Compound; Space group; System; Method; Remark; Result
diamond cubic Si; -; nitrogen at an interstitial site; HSE; "a lower state may be missing; unreliable, as a larger cell changes the relaxation energy greatly; this method missed its lab check on levels"; reorganization energy for electron capture by the q = +1 defect 0.28 eV
Re interstitial in a-TaC; -; initially placed in the largest voids and relaxed, averaged over sites; r²SCAN; "not checked against measurements; a learned potential made the glass; the glass settled further at some sites; an estimate, as the glass settled further at some sites"; E_sol vs. bulk Re 0.18 eV
zinc-blende ZnS(110), with one H2S for each top Zn, a third of them split into SH and H; -; band of the S-H stretch of weakly hydrogen-bonded SH bonded to three Zn (one mode per cell) at the reacting site after the step S-H* + HfCl4 → S-HfCl3* + HCl, 1.2 nm² cell; r2SCAN+rVV10; "the product may have lower forms; rough for a hydrogen-bonded group"; anharmonic frequency (Morse estimate) 2191 cm⁻¹
the reaction HF* → F* + H* on Si-terminated NbSi2(10-12) precovered with 16.3 F per nm²; -; 1.53 nm² cell; harmonic transition-state theory on r2SCAN+rVV10//rev-vdW-DF2; "the same calculation in rev-vdW-DF2 missed its lab check on clean surfaces' barriers; the surface itself rearranges; the layer has a lower arrangement that the search missed; the barrier may be too high, as the path starts above the reactants' lowest state; the layer rearranges into a higher form than its reference, and a lower one may exist; may include a further rebuilding of the surface"; "base-10 logarithm of the forward reaction rate constant in s⁻¹ at 200 °C -0.6; base-10 logarithm of the forward reaction rate constant in s⁻¹ at 300 °C 1.5; base-10 logarithm of the forward reaction rate constant in s⁻¹ at 400 °C 3.0"
Ru; P6₃/mmc, No. 194; ordered alloy with Se substituting for 1 of 16 Ru atoms, neutral Ru15Se cell of symmetry Pm, in tension along [0001], other stresses relaxed; r²SCAN; "run without spin, though a magnetic state lies lower at the highest stress; the cell distorts with no load, and only one orientation of that was followed"; "volume strain εV in tension at ε = 1% 0.5 %; volume strain εV in tension at ε = 2.5% 1.3 %; volume strain εV in tension at ε = 5% 2.8 %; volume strain εV in tension at ε = 7.5% 4.5 %; volume strain εV in tension at ε = 8.8% 5.3 %; volume strain εV in tension at ε = 10% 6.0 %"
HCOOH adsorbed on aminated monoclinic HfO₂(001), with 3.8 bridging NH₂ and 3.8 bridging OH per nm²; -; coverage 0.95 per nm², reacted: split into CHO2 (on Hf) and H (on N), 1 O-H bond opened; r2SCAN+rVV10; "not checked against measurements; the surface is metastable, as it has a lower form; other products may be lower"; reactive adsorption energy E_ads vs. gas-phase adsorbate (more negative = stronger binding) -1.85 eV
zinc-blende AsGa; -; defect pair of silicon substituting for arsenic and zinc substituting for gallium, charge -1, spin 1/2, about C3v symmetry, nucleus: As with 1 Zn at 2.43 Å and 3 Ga at 2.43 to 2.44 Å, 4.02 Å from the atom with the most spin, mean of 3 alike; HSE; "the isotropic part lacks core polarization; in a test radical the isotropic part was over 25% off the all-electron value"; "⁷⁵As isotropic hyperfine coupling constant a_iso 25.3 MHz; b(⁷⁵As) (anisotropic hf term, A∥ = a + 2b) 13.2 MHz"
beta-CSi; -; nickel substituting for silicon, 3C polytype, charge -1, spin 3/2, about Td symmetry, nucleus: Ni with 4 C at 1.98 Å, part of the defect and with the most spin; HSE; "transition-metal guests' couplings missed their lab check; much of the isotropic part may be the PAW potential's error; the orbital term is left out, and may be large"; "smallest-magnitude principal value of the ⁶¹Ni hyperfine tensor 39.5 MHz; ⁶¹Ni A-tensor principal value (middle by magnitude) 39.5 MHz; ⁶¹Ni principal hyperfine coupling constant (largest in magnitude) 39.5 MHz; core-polarization contribution to the ⁶¹Ni isotropic hyperfine coupling constant 47.3 MHz"
monoclinic O₂Zr; P2₁/c, No. 14; carbon at an interstitial site, net magnetization 1 μB (q = +3), 0 μB (q = +2), metastable geometry for q = +3; HSE; "one charge is never the lowest (negative U); such energies were too low in their lab check"; Eem^vert (e⁻ capture, initial q = +3) 2.73 eV
6-layer MoS₂ slab with layer registry AbA BcB CaC AbA CaC BcB, anions in capitals; -; registry given bottom first, anions in caps; DFT-LDA; not checked against measurements; "atom-averaged electrostatic potential of layer 2 minus that of layer 1 (counting from the bottom) -69.0 mV; atom-averaged electrostatic potential of layer 3 minus that of layer 2 (counting from the bottom) -83.1 mV; atom-averaged electrostatic potential of layer 4 minus that of layer 3 (counting from the bottom) -80.0 mV; atom-averaged electrostatic potential of layer 5 minus that of layer 4 (counting from the bottom) 80.6 mV; atom-averaged electrostatic potential of layer 6 minus that of layer 5 (counting from the bottom) 69.0 mV"
β-Ga₂O₃; -; defect pair of silicon substituting for gallium and zinc substituting for gallium, charge +1, spin 1/2, on the Ga site with 4 O at a mean 1.84 Å and the Ga site with 4 O at a mean 1.84 Å, about C1 symmetry, nucleus: O with 2 Ga at 1.91 to 2.03 Å and 1 Zn at 2.02 Å, with the most spin; HSE; -; "¹⁷O Fermi contact term -69.3 MHz; axial component of the ¹⁷O hyperfine tensor, (A∥ − A_iso)/2 -113 MHz; ¹⁷O quadrupolar coupling constant CQ -9.82 MHz; asymmetry of the EFG tensor 0.29; atomic spin population (Voronoi partitioning) 0.724 electrons; net s-electron spin within the atom's projector augmented-wave sphere 0.014 electrons"
NTa₂; P-31m, No. 162; iridium substituting for tantalum; PBEsol on r2SCAN geometries; not checked against measurements; solution energy of Ir relative to bulk Ir and bulk Ta 2.77 eV
elementary step CH₃CH(CH₃)NC(CH₂)NCH(CH₃)CH₃* → CH₃CH(CH₃)NC(CH₂)NC(CH₃)CH₃* + H* on the Al/Cu-terminated η2-CuAl(001) surface, with cell axes ordered b < c < a; -; -; harmonic transition-state theory on rev-vdW-DF2; this method missed its lab check on barriers; "base-10 logarithm of the forward reaction rate constant in s⁻¹ at 200 °C 1.9; base-10 logarithm of the forward reaction rate constant in s⁻¹ at 300 °C 4.0; base-10 logarithm of the forward reaction rate constant in s⁻¹ at 400 °C 5.4; log10 of the site-normalized backward rate constant in s⁻¹ at unit coverages, 300 °C 7.8"
amorphous In-Ga oxide (In:Ga = 2:1); -; "In atom (bonded to 5 O and 1 H; to 6 O without the defect; 1.90 Å from the defect) at interstitial H (charge -1; as H on metal; nearest metals Ga at 1.7 Å, In at 1.9 Å, Ga at 3.0 Å, In at 3.2 Å and In at 3.4 Å)"; r²SCAN; "such values missed their lab check, which had only other elements; a learned potential made the glass; the structure isn't a minimum in HSE06; usually not the lowest form at this charge"; "C_Q(¹¹⁵In) -171 MHz; asymmetry ηQ of the quadrupole coupling tensor 0.52"
Rh_6/SiO₂(101) (α-cristobalite, 4.9 NH₂ nm⁻²); -; most stable structure located, not reacted with the substrate; GGA-PBEsol; "the same calculation in r2SCAN+rVV10 missed its lab check; may include a change of the surface itself; rests on an intact structure that is metastable against reacting with the surface; the program warned about an electronic state; the surface is metastable, as it has a lower form"; reaction energy for dissociation into adsorbed fragments of 3 and 3 atoms 3.04 eV
HfO₂ in the tetragonal P42/nmc phase with 6.25% lanthanum and 6.25% vanadium substitution on the cation sublattice; -; stress-free, Hf₂₈La₂V₂O₆₄ SQS supercell, one configuration; r2SCAN+rVV10; "the tetragonal cell is distorted, and is tetragonal only on average; the cell is held, and may deform if free"; effective polar phonon frequency 219 cm⁻¹